cubic WNi3 in Pm-3n was studied in WC, where its electronic density of states near the Fermi level (within about 0.2 eV) equals 0.250 states/eV per atom.

Within rVV10+SOC, trigonal VSnS3Se in P3m1 is found to have an electronic density of states near the Fermi level (within about 0.2 eV) of 0.345 states/eV per atom, a maximum spin magnetic moment on a single atom of 1.187 Bohr magnetons and a largest magnitude of the atomic orbital moment μL of 0.017 Bohr magnetons.

cubic Li2MgCd in Fm-3m was studied in LDA, where its electronic density of states near the Fermi level (within about 0.2 eV) equals 0.340 states/eV per atom and its Fermi-surface average of vF equals 9.825 10⁵ m/s.

TiNbZn2 in P4/mmm was studied in HSE06, where its electronic density of states near the Fermi level (within about 0.2 eV) equals 0.479 states/eV per atom, its Fermi-surface average of vF equals 5.110 10⁵ m/s, its VRH shear modulus G equals 69.82 GPa, its VRH-averaged elastic modulus E equals 178.6 GPa, its elastic stiffness coefficient c11 equals 203.1 GPa and its elastic stiffness coefficient c12 equals 101.6 GPa.

Within r2SCAN+SOC, orthorhombic germanium telluride in Cmcm is found to have an electronic density of states near the Fermi level (within about 0.2 eV) of 0.182 states/eV per atom and a Fermi-surface average of vF of 5.326 10⁵ m/s.

Within r2SCAN+D4, orthorhombic SrCa2Ga4 in Immm (biaxial ε∥ = +2.4%, (001) plane) is found to have an electronic density of states near the Fermi level (within about 0.2 eV) of 0.546 states/eV per atom, a strain energy per atom of 7.657 meV per atom and a half-trace of the in-plane stress tensor (compression negative) of 1.808 GPa.

YCoAl2 in Cmcm (on the lattice of YCoIn2) was studied in LDA, where its electronic density of states near the Fermi level (within about 0.2 eV) equals 0.703 states/eV per atom.

Within AM05+SOC, hexagonal FeNiP in P-62m ([11-20], [0001] shear strain component = +5.4%) is found to have an electronic density of states near the Fermi level (within about 0.2 eV) of 0.733 states/eV per atom, a maximum spin magnetic moment on a single atom of 1.426 Bohr magnetons and a largest magnitude of the atomic orbital moment μL of 0.030 Bohr magnetons.

Pt5Cu in P4/mmm was studied in PBEsol+SOC, where its electronic density of states near the Fermi level (within about 0.2 eV) equals 1.325 states/eV per atom.

Cr3Si-type Nb3Si (under uniaxial strain of +1% in the [110] direction) was studied in PBEsol, where its electronic density of states near the Fermi level (within about 0.2 eV) equals 1.319 states/eV per atom, its strain energy per atom equals 1.093 meV per atom and its uniaxial stress σ (positive in tension) equals 2.114 GPa.

Within MS-PBEl, trigonal Ga3NAs2 in P3m1 is found to have an electronic density of states near the Fermi level (within about 0.2 eV) of 0.092 states/eV per atom.

Within HSE06, tetragonal RuNi2Si3 in P4/mmm is found to have an electronic density of states near the Fermi level (within about 0.2 eV) of 0.187 states/eV per atom.